DFT results

formula, space group, system, theory, remark, result
CoCu2Al3, P3m1, "neutral Al vacancy (next to 9 Al and 3 Cu), 54-atom cell", DFT (r2SCAN), -, "near-Fermi-level density of states (DOS, window half-width ≈ 0.4 eV) 0.409 states/eV per atom; DOS spin polarization near E_F -21.21 %; cell spin magnetic moment 7.804 μ_B; maximum site-projected spin moment 1.047 μ_B"
Al₃Ga₂BN₆, "R3, No. 146", "neutral vacancy on the B sublattice, cell size N_atoms = 48", hybrid DFT (HSE06), -, average outward breathing displacement of the defect's nearest neighbours 0.348 Å; maximum host-atom displacement Δr_max 0.390 Å
fluorite-type Al₂Pt, "Fm3̄m, No. 225", "Cu dopant on an Al site, 1/16 substitution", r²SCAN+SOC, doubtful, substitution energy E_sub 1.55 eV
PtFeMnTi, "F4̄3m, No. 216", -, DFT (PBEsol), -, lattice parameter along the a axis 5.987 Å; crystallographic density D_x 10.95 g/cm3; mean nearest-neighbour (NN) spacing 2.593 Å; minimum atomic pair distance r_min 2.593 Å
Sn₄AgMg₅ (1 1 0) surface, "P4/mmm, No. 123", film thickness 4.7 Å, hybrid DFT (HSE06), -, WF 4.07 eV
AlCdAsSe (112̄0) surface, "R3m, No. 160", film thickness 8.2 Å, hybrid DFT (HSE06), -, mean nearest-neighbour (NN) spacing 2.459 Å; separation of the film's two opposite outermost atomic planes 6.804 Å; minimum atomic pair distance r_min 2.367 Å
SnAl₂CdO₆, "P3̄m1, No. 164", "Ag dopant on a Cd site, 1/4 substitution", DFT (PBEsol), doubtful: it relaxed to a cell whose proportions differ from the given one's by over 8%, substitution energy E_sub 2.43 eV
Mn₇YO₁₂, "Im3̄, No. 204", -, DFT (PBEsol), not the ground state, "near-Fermi-level density of states (DOS, window half-width ≈ 0.4 eV) 0.524 states/eV per atom; DOS spin polarization near E_F -29.14 %; maximum site-projected spin moment 3.390 μ_B"
InIr₂Hf, "I4/mmm, No. 139", "neutral vacancy on the Hf sublattice, cell size N_atoms = 32", hybrid DFT (HSE06), -, "near-Fermi-level density of states (DOS, window half-width ≈ 0.4 eV) 0.269 states/eV per atom"
GeSi₃ (0 0 1) surface, "Pmmn, No. 59", "d_slab = 5.5 Å, hydrogen termination", hybrid DFT (HSE06), -, centre-to-centre vertical distance between the film's highest and lowest atoms other than hydrogen 4.080 Å; minimum interatomic distance excluding H atoms 2.343 Å
Cu₂Mg₂Ca₃P₄, "P3̄m1, No. 164", "neutral vacancy on the Ca sublattice (9-fold site), cell size N_atoms = 33", GAM, -, computed maximum bandgap in the neighbourhood of the Fermi energy 0.646 eV; computed HOMO-LUMO gap 0.000 eV
MnCr₅Ta₆ (0 0 1) surface, "Immm, No. 71", film thickness 6.5 Å, r²SCAN+rVV10, -, "near-Fermi-level density of states (DOS, window half-width ≈ 0.2 eV) 0.818 states/eV per atom; maximum site-projected spin moment 2.508 μ_B"